Relaxed structures from a DFT study of the aqueous equilibrium [LaF2(H2O)6]⁺ ⇌ [LaF2(OH)(H2O)4] + H2O + H⁺

They can include metastable forms and fragments. Learned potentials proposed many of the starting structures.

A dissolved species (2 F, 7 H, 1 La and 4 O atoms, singlet), relaxed in B3LYP-D4 in a continuum of water:
14
pbc="F F F"
La 0.726 -0.026 -0.405
F 1.858 -1.844 -1.221
F 1.565 1.994 -1.072
O -0.928 1.088 1.613
O -1.762 -0.253 -0.479
O -0.642 0.056 -2.824
O 1.969 -0.428 1.888
H -1.531 0.59 0.988
H -0.951 0.595 2.446
H -2.136 -1.133 -0.327
H -1.359 -0.036 -2.133
H -0.751 0.94 -3.205
H 1.46 -0.302 2.705
H 2.483 -1.24 2.026

A dissolved species (2 F, 11 H, 1 La and 6 O atoms, singlet), relaxed in B3LYP-D4 in a continuum of water:
20
pbc="F F F"
La -0.015 -0.841 0.125
F -0.28 -2.115 2.03
F 0.371 -2.667 -1.24
O -1.006 1.354 -1.191
O 1.586 0.241 -1.831
O -2.627 -1.355 -0.208
O -1.178 1.029 2.084
O 2.668 -1.304 0.895
O 1.351 0.882 1.422
H 1.659 1.644 0.91
H 2.433 -0.373 1.191
H 1.778 -0.335 -2.587
H -1.879 1.212 -1.59
H -2.931 -1.511 -1.116
H -0.194 1.191 1.965
H 3.27 -1.191 0.144
H 0.955 0.9 -2.169
H -1.112 2.145 -0.638
H -3.233 -0.685 0.148
H -1.616 1.779 1.656

A dissolved species (2 F, 5 H, 1 La and 3 O atoms, singlet), relaxed in B3LYP-D4 in a continuum of water:
11
pbc="F F F"
La -0.791 0.083 0.664
F -2.269 -1.642 1.088
F -0.526 1.114 2.696
O -1.989 1.483 -0.798
O 0.74 -1.927 -0.214
O 1.548 1.104 -0.23
H 2.356 0.597 -0.054
H 0.298 -2.774 -0.382
H -2.215 2.399 -0.579
H 1.263 -1.751 -1.013
H 1.586 1.314 -1.177

A dissolved species (2 F, 7 H, 1 La and 4 O atoms, singlet), relaxed in B3LYP-D4 in a continuum of water:
14
pbc="F F F"
La 0.276 -0.66 0.968
F 0.289 0.151 3.134
F -0.446 -2.846 1.168
O -0.226 1.981 0.501
O 0.429 -0.28 -1.703
O -2.233 -0.443 -0.006
O 2.574 -1.025 0.604
H 0.074 2.296 -0.366
H 0.145 2.61 1.139
H -0.259 0.244 -2.143
H 1.267 0.058 -2.054
H -2.428 0.371 -0.497
H -2.549 -1.162 -0.577
H 3.087 -1.294 -0.169

A dissolved species (2 F, 5 H, 1 La and 3 O atoms, singlet), relaxed in B3LYP-D4 in a continuum of water:
11
pbc="F F F"
La -0.152 -0.65 -0.674
F 1.293 -1.249 -2.371
F -0.946 -2.718 -0.063
O 1.937 0.83 0.102
O -1.871 0.576 -1.708
O -0.376 -0.142 1.951
H -1.222 -0.377 2.364
H 2.445 1.271 -0.598
H -2.695 0.183 -2.029
H -0.189 0.759 2.257
H 1.777 1.516 0.769

A dissolved species (2 F, 9 H, 1 La and 5 O atoms, singlet), relaxed in B3LYP-D4 in a continuum of water:
17
pbc="F F F"
La 0.114 0.013 0.796
F 0.618 1.276 2.662
F -0.702 -1.837 1.939
O 1.824 -1.839 -0.124
O 2.431 1.104 -0.074
O -0.985 1.758 -0.549
O -2.58 0.882 1.289
O -1.283 -1.251 -1.179
H -3.222 0.269 0.899
H 2.744 0.799 -0.941
H -1.306 -0.783 -2.028
H 2.311 -1.622 -0.935
H -0.628 2.652 -0.446
H -2.184 1.388 0.512
H 2.426 2.072 -0.137
H 1.452 -2.72 -0.283
H -1.029 -2.161 -1.401

A dissolved species (2 F, 7 H, 1 La and 4 O atoms, singlet), relaxed in B3LYP-D4 in a continuum of water:
14
pbc="F F F"
La -0.339 -0.243 -0.273
F -2.47 -1.159 -0.293
F 1.194 -0.986 -1.845
O -0.632 1.963 0.524
O -1.24 0.748 -2.624
O -0.211 -2.064 1.692
O 2.012 -0.079 1.101
H -0.03 2.709 0.393
H -1.886 1.467 -2.536
H -0.545 1.108 -3.198
H -1.019 -2.291 2.179
H 0.471 -1.94 2.371
H 1.96 0.447 1.915
H 2.735 0.322 0.594

A dissolved species (2 F, 5 H, 1 La and 3 O atoms, singlet), relaxed in B3LYP-D4 in a continuum of water:
11
pbc="F F F"
La -0.749 0.355 0.601
F -2.869 0.712 -0.21
F -1.044 -0.117 2.842
O 0.401 2.402 0.66
O 0.677 -1.908 0.677
O 0.441 -0.085 -1.777
H 0.183 3.147 0.081
H 0.848 -2.269 1.561
H 1.544 -1.881 0.243
H 0.283 0.581 -2.465
H 0.286 -0.938 -2.213

A dissolved species with 12 outer waters (2 F, 31 H, 1 La and 16 O atoms, singlet), relaxed in B3LYP-D4 in a continuum of water:
50
pbc="F F F"
La -0.679 -1.743 1.129
F -0.656 -0.868 3.309
F -0.328 -4.019 1.584
O -0.601 0.808 0.327
O -0.95 -2.348 -1.436
O -3.247 -1.202 0.623
O 1.673 -1.594 0.463
H -0.436 0.944 -0.635
H 0.127 1.321 0.773
H -1.745 -1.914 -1.822
H -0.163 -1.946 -1.875
H -3.366 -0.266 0.9
H -3.373 -1.184 -0.355
H 2.049 -2.488 0.547
O 3.06 0.099 1.867
H 3.921 0.207 1.437
H 2.559 -0.587 1.305
O 1.813 3.176 -1.1
H 1.497 4.089 -1.168
H 1.687 2.928 -0.152
O 1.394 -1.096 -2.097
H 1.601 -1.279 -1.122
H 2.15 -1.427 -2.628
O -2.523 1.501 -2.636
H -1.541 1.469 -2.527
H -2.835 2.06 -1.908
O -3.016 1.491 1.317
H -3.459 2.234 0.883
H -2.138 1.387 0.866
O 0.268 3.216 3.694
H -0.487 2.575 3.794
H 0.785 3.129 4.508
O -1.778 1.441 3.844
H -2.309 1.581 3.031
H -1.349 0.558 3.69
O 1.418 2.198 1.431
H 1.091 2.586 2.28
H 2.069 1.483 1.661
O 0.178 1.296 -2.295
H 0.7 0.452 -2.306
H 0.785 2 -1.962
O 3.537 -2.045 -3.632
H 4.145 -1.333 -3.886
H 3.24 -2.42 -4.476
O 2.161 -4.569 0.881
H 2.131 -4.978 0.004
H 1.211 -4.434 1.132
O -3.269 -1.045 -2.133
H -3.946 -1.341 -2.759
H -3.057 -0.102 -2.368

A dissolved species with 12 outer waters (2 F, 31 H, 1 La and 16 O atoms, singlet), relaxed in B3LYP-D4 in a continuum of water:
50
pbc="F F F"
La -0.663 -0.203 1.392
F -0.91 0.805 3.552
F -0.941 -2.455 2.007
O -0.96 2.357 0.644
O -0.127 -0.145 -1.203
O -2.981 -0.647 0.179
O 1.718 -0.308 1.253
H -0.226 2.715 0.079
H -0.989 2.903 1.467
H -0.745 0.256 -1.858
H 0.759 0.285 -1.304
H -3.266 0.243 -0.125
H -2.942 -1.187 -0.648
H 2.247 -0.141 2.055
O -1.04 3.412 3.174
H -1.039 2.459 3.443
H -1.902 3.757 3.452
O -0.127 -2.778 -1.94
H -0.049 -1.848 -1.614
H -0.156 -3.343 -1.126
O 2.318 -3.052 -3.118
H 1.412 -2.981 -2.718
H 2.165 -3.155 -4.07
O -0.228 -4.308 0.335
H -0.944 -4.958 0.285
H -0.528 -3.638 1.01
O 1.085 3.224 -0.922
H 0.777 3.446 -1.813
H 1.623 2.399 -1.031
O 2.379 0.845 -0.952
H 2.237 0.384 -0.051
H 2.953 0.262 -1.5
O 0.961 0.312 5.336
H 0.96 1.039 5.976
H 0.229 0.523 4.7
O -3.253 1.975 -0.73
H -2.46 2.261 -0.207
H -3.917 2.674 -0.639
O 3.894 -0.886 -2.507
H 4.16 -0.481 -3.346
H 3.319 -1.652 -2.764
O 3.212 0.2 3.758
H 3.587 1.092 3.709
H 2.432 0.287 4.359
O -2.804 -1.92 -2.29
H -1.919 -2.347 -2.241
H -2.618 -1.04 -2.68
O -2.11 0.752 -2.873
H -1.979 1.292 -3.667
H -2.606 1.315 -2.23

A dissolved species with 12 outer waters (2 F, 35 H, 1 La and 18 O atoms, singlet), relaxed in B3LYP-D4 in a continuum of water:
56
pbc="F F F"
La 0.381 -0.463 1.099
F 0.831 -1.794 2.944
F 0.968 -2.495 -0.002
O -0.764 2.009 0.462
O 0.595 0.218 -1.7
O -1.818 -1.112 -0.11
O -1.873 -0.203 2.643
O 2.897 0.203 0.392
O 1.139 1.32 2.763
H 1.636 1.988 2.268
H 2.739 1.116 0.072
H 1.174 -0.333 -2.279
H -1.589 1.879 -0.06
H -1.874 -1.579 -0.972
H -1.856 0.729 2.948
H 3.529 0.268 1.157
H 1.075 1.061 -1.565
H -1.041 2.357 1.338
H -2.399 -0.335 -0.226
H -2.743 -0.339 2.208
O 0.257 -3.278 -2.375
H 0.866 -2.725 -2.905
H 0.497 -3.024 -1.44
O -2.986 1.31 -0.982
H -2.656 1.119 -1.893
H -3.816 1.798 -1.08
O 2.866 0.54 4.511
H 2.146 0.873 3.861
H 3.058 1.289 5.093
O 2.138 -1.397 -3.309
H 2.436 -1.036 -4.157
H 2.941 -1.438 -2.726
O -4.425 -0.74 1.506
H -4.961 0.058 1.388
H -4.455 -1.193 0.633
O -1.145 2.405 3.164
H -0.188 2.03 3.113
H -1.146 3.115 3.821
O -4.606 -2.185 -0.942
H -3.833 -2.231 -1.543
H -5.352 -1.942 -1.51
O 1.694 2.534 -0.601
H 1.835 3.405 -0.999
H 0.794 2.55 -0.195
O 4.619 0.184 2.48
H 4.058 0.34 3.286
H 5.264 0.907 2.475
O 4.091 -1.44 -1.446
H 3.694 -0.817 -0.786
H 4.946 -1.05 -1.682
O -1.659 0.444 -3.187
H -0.792 0.431 -2.699
H -1.493 0.909 -4.021
O -2.249 -2.231 -2.618
H -1.355 -2.666 -2.606
H -2.094 -1.344 -3.01

A dissolved species with 12 outer waters (2 F, 35 H, 1 La and 18 O atoms, singlet), relaxed in B3LYP-D4 in a continuum of water:
56
pbc="F F F"
La 0.065 -1.161 -0.32
F -0.432 -2.457 1.573
F 0.32 -2.868 -1.939
O -0.79 0.939 -1.66
O 1.978 -0.291 -2.076
O -2.507 -1.563 -0.587
O -1.15 0.867 1.494
O 2.542 -1.855 0.794
O 1.417 0.54 1.028
H 1.847 1.166 0.425
H 2.423 -0.896 1.032
H 1.569 -0.451 -2.952
H -1.729 0.878 -1.939
H -2.892 -0.986 -1.284
H -0.164 0.988 1.37
H 3.22 -1.876 0.079
H 2.091 0.686 -1.964
H -0.655 1.817 -1.24
H -3.061 -1.43 0.223
H -1.564 1.599 1.015
O -2.062 -1.915 3.535
H -1.401 -2.144 2.827
H -1.742 -1.065 3.904
O -3.231 0.146 -2.63
H -4.086 0.565 -2.807
H -2.901 -0.21 -3.497
O -0.056 3.364 -0.538
H 0.068 3.564 0.428
H -0.387 4.183 -0.937
O 0.377 3.948 2.087
H -0.454 4.141 2.548
H 0.781 3.195 2.593
O -1.074 0.673 4.189
H -1.675 1.267 4.664
H -1.231 0.851 3.226
O 0.463 -1.491 -4.129
H 0.402 -2.123 -3.357
H 0.947 -1.965 -4.821
O 1.499 1.791 3.373
H 1.537 1.268 2.515
H 0.725 1.419 3.839
O -2.119 -0.908 -4.862
H -2.074 -0.292 -5.609
H -1.175 -1.104 -4.633
O 2.766 -3.63 2.875
H 2.726 -2.976 2.136
H 3.638 -3.498 3.273
O -3.953 -1.195 1.712
H -3.324 -1.465 2.433
H -4.707 -1.798 1.793
O 2.326 2.316 -1.412
H 1.494 2.791 -1.175
H 2.848 2.938 -1.94
O 4.143 -1.811 -1.46
H 4.945 -1.27 -1.415
H 3.438 -1.205 -1.801

A dissolved species with 12 outer waters (2 F, 37 H, 1 La and 19 O atoms, singlet), relaxed in B3LYP-D4 in a continuum of water:
59
pbc="F F F"
La 0.522 -0.867 -0.215
F 0.28 -2.701 1.216
F -0.189 -2.439 -1.994
O -1.66 0.258 -1.232
O 1.261 0.459 -2.471
O -3.121 -1.754 0.073
O -0.578 0.487 1.833
O 2.821 -2.097 -0.65
O 2.173 0.796 0.486
H 2.925 0.908 -0.113
H 3.335 -1.496 -1.241
H 0.713 0.099 -3.207
H -1.672 0.28 -2.201
H -2.949 -2.571 -0.449
H -0.26 1.387 1.61
H 2.623 -2.895 -1.195
H 1.061 1.427 -2.409
H -1.851 1.182 -0.924
H -2.663 -1.039 -0.418
H -1.56 0.602 1.931
O -0.297 -1 -4.21
H -0.359 -1.612 -3.435
H -1.201 -0.688 -4.363
O -2.302 -3.926 -1.433
H -2.802 -4.091 -2.246
H -1.505 -3.412 -1.716
O 0.78 -0.009 4.163
H 0.271 0.269 4.939
H 0.195 0.165 3.383
O -3.166 1.268 2.015
H -3.006 1.844 1.239
H -3.912 0.673 1.765
O 1.41 -2.71 3.615
H 0.997 -2.747 2.718
H 1.217 -1.797 3.915
O -2.055 2.696 -0.139
H -2.312 3.461 -0.675
H -1.123 2.86 0.148
O 0.791 3.139 -2.144
H -0.075 3.4 -2.491
H 0.696 3.184 -1.164
O 1.806 -4.179 -2.172
H 1.011 -3.594 -2.216
H 2.137 -4.229 -3.081
O -5.15 -0.574 1.376
H -5.821 -0.259 0.751
H -4.512 -1.102 0.831
O 3.905 -0.169 -2.295
H 4.276 -0.448 -3.145
H 2.977 0.113 -2.491
O 2.848 1.5 2.97
H 2.201 1.003 3.515
H 2.641 1.208 2.031
O 0.579 2.837 0.6
H 1.255 2.076 0.514
H 0.939 3.413 1.312
O 1.88 4.041 2.748
H 2.255 3.136 2.923
H 1.322 4.236 3.516

A dissolved species with 12 outer waters (2 F, 37 H, 1 La and 19 O atoms, singlet), relaxed in B3LYP-D4 in a continuum of water:
59
pbc="F F F"
La 0.464 -0.994 -0.234
F 1.289 -2.313 1.541
F -0.226 -2.477 -2.019
O -1.597 0.617 -0.961
O 1.085 0.615 -2.341
O -1.637 -1.808 1.167
O -1.396 0.483 2.706
O 3.034 -1.276 -0.654
O 0.693 1.008 1.168
H 0.587 1.874 0.751
H 3.603 -0.758 -0.032
H 2.01 0.528 -2.644
H -1.981 0.12 -1.722
H -2.549 -1.773 0.788
H -0.585 0.746 2.167
H 3.306 -1.036 -1.568
H 0.919 1.549 -2.081
H -2.321 0.773 -0.31
H -1.637 -1.124 1.875
H -1.218 0.756 3.636
O -2.191 -1.058 -3.07
H -1.514 -1.682 -2.702
H -1.717 -0.597 -3.796
O 1.279 -2.22 -4.221
H 0.775 -1.502 -4.653
H 0.761 -2.389 -3.396
O 3.339 -0.668 -3.312
H 4.126 -0.683 -3.875
H 2.682 -1.292 -3.72
O 4.509 0.094 1.211
H 3.847 0.432 1.871
H 4.951 0.886 0.869
O 2.568 0.884 2.963
H 2.372 0.015 3.391
H 1.839 0.976 2.259
O 1.84 -1.592 3.958
H 1.632 -1.932 3.042
H 2.574 -2.14 4.273
O 1.63 2.509 4.93
H 2.019 1.966 4.192
H 1.539 3.402 4.565
O -4.251 -1.498 0.34
H -4.162 -0.543 0.546
H -4.445 -1.544 -0.626
O -0.288 0.127 -4.687
H -0.287 0.878 -5.299
H 0.198 0.429 -3.88
O -0.792 1.266 5.293
H -1.421 1.907 5.656
H 0.058 1.766 5.196
O -4.735 -1.712 -2.385
H -3.851 -1.451 -2.743
H -5.351 -1.039 -2.713
O -3.422 1.069 1.053
H -2.745 0.958 1.774
H -3.808 1.949 1.168
O -0.117 2.882 -1.393
H -0.784 2.165 -1.26
H -0.503 3.476 -2.053
